Calculated properties

According to B3LYP-D4/C-PCM with no outer waters, [Pt(NH3)(OH)(H2O)2]+ (solvent: water) (square planar, spin multiplicity 1) has a Pt–N(ammine) bond distance of 2.023 Å, a Pt–O(hydroxide) bond distance of 1.980 Å, a shortest Pt–OH2 bond length of 2.095 Å and a longest Pt–OH2 bond length of 2.110 Å.
According to rev-vdW-DF2, SiH3OCH3 on Si-terminated NbSi2(10-12) (remark: some starts fell apart, so it may be short-lived) has an O–Si bond distance in the adsorbate of 1.83 Å and a length of the longest Si-H bond within the adsorbed species of 1.72 Å.
According to PBEsol on r2SCAN geometries, substitutional Al in Nb (Im-3m) (remark: not checked against measurements) has a dissolution energy of Al, referenced to bulk Al of -0.67 eV.
At the r²SCAN level, interstitial H next to interstitial O in bixbyite In2O3 (Ia-3) (in its lowest form at each charge) (remark: not checked against measurements) shows a (+1/-1) charge transition level above the VBM of 1.08 eV, a ∂(ε(+1/-1) − E_VBM)/∂P of 0 meV/GPa and a rate of change with pressure of EC − ET for the (+1/-1) level of 34 meV/GPa.
According to HSE06 on r2SCAN geometries, an O atom (bonded to 2 Ga and 2 Zn; 2.92 Å from the defect) at an O vacancy holding one H (charge -1; as H on metal; the missing O was bonded to 2 Ga and 1 Zn; nearest metals Ga at 1.7 Å, Ga at 1.9 Å, Zn at 2.4 Å, Ga at 2.6 Å and Ga at 3.7 Å) in amorphous 2:1:1 indium-gallium-zinc oxide (remark: such values missed their lab check; a learned potential made the glass; the structure isn't a minimum in HSE06; metals trap two of the electrons, and in HSE06 such forms are almost never as stable as charge +1) has an electric quadrupole coupling constant C_Q of the O-17 nucleus of -3.59 MHz.
According to r2SCAN on HSE06 geometries, B on Ge's site in alpha-quartz GeO2 (P3121) (charge +1, spin 1, about C1 symmetry, nucleus: O with 1 B at 1.44 Å and 1 Ge at 1.81 Å, 2.41 Å from the atom with the most spin) (remark: a lower, rearranged state exists) has a Voronoi spin population of the atom of 0.452 electrons.
According to B2GP-PLYP-D3(BJ)//ωB97X-D3(BJ), the gas-phase dissociative ionization e⁻ + ZrF4(thf) → ZrF4⁺ + THF + 2 e⁻ (thf: tetrahydrofuran) (remark: not checked against measurements) has a thermodynamic energy threshold E_thr at 0 K of 15.10 eV.
According to HSE, As on F's site in CaF2 (Fm-3m) (remark: a charge may not be stable) has a ZPL (h⁺ capture at q = +1) of 5.23 eV, a reorganisation energy λ for hole capture by a centre of charge +1 of 2.78 eV, a ⟨ħω⟩ (h⁺ capture, initial q = +1) of 37 meV, a classical activation barrier to radiationless hole capture at a centre of charge +1 of 0.54 eV, a luminescence peak if a centre of charge +1 captures a hole radiatively of 2.44 eV and a free-to-bound emission linewidth at 300 K (hole capture in charge state +1) of 0.96 eV.
At the DLPNO-CCSD(T)/CBS//B3LYP-D4 plus ωB97M-V/SMD solvation level, Si–Si bond rupture in aqueous medium with F⁻ as the etching species (silicon represented by the cluster Si(SiH3)2(OH)–SiH3) (no further explicit waters, etchant at 1 mol/L, associative path) (remark: this method missed its lab check; with so few waters the separated reactants lie too high, so the etchant seems too reactive) shows a product-complex free energy at 25 °C, referenced to the free reactants of -113.1 kJ mol⁻¹.
According to GGA-PBEsol, randomly placed Si vacancies in OsSi (Pm-3m) (6.1 per 100 lattice sites, or 12% of the Si sites) has a root-mean-square displacement of atoms from their ideal lattice positions of 0.07 Å and a largest principal strain against the perfect crystal at equal volume (in any cell, uncertain by up to 2 points) of 0.2 %.
At the r2SCAN+rVV10 level, lone niobium adatom on suspended monolayer 1H-MoSe2 with a molybdenum monovacancy (relaxed adsorption geometry) (remark: this method missed its lab check) shows a perpendicular distance from the mid-plane of the sheet of 0.00 Å.
At the HSE level, Bi on Si's site in Si2ON2 (Cmc21) (remark: spin-orbit coupling matters here, and is left out; the host's gap may be too narrow; this method missed its lab check) shows a (+1/0) charge transition level above the VBM of 1.95 eV, a (+1/0) charge transition level below the CBM of 4.65 eV, a (0/-1) charge transition level above the VBM of 2.49 eV, a (0/-1) charge transition level below the CBM of 4.10 eV, a (-1/-3) charge transition level above the VBM of 5.72 eV and a (-1/-3) charge transition level below the CBM of 0.88 eV.